DFT results

gas-phase dissociation InH2(SiMe3) → InH2 + SiMe3 by r²SCAN-D4//ωB97X-D3(BJ) (remark: not checked against measurements) -> bond dissociation energy at 0 K 2.45 eV